Computed values

formula  space group  functional  result
BiAcTe  #62  r2SCAN  ΔE for Te(s) release 1.72 eV per atom
VNa<sub>2</sub>Br<sub>2</sub>Cl<sub>2</sub>  #65  r2SCAN+U  atomic volume 25.4 Å^3/atom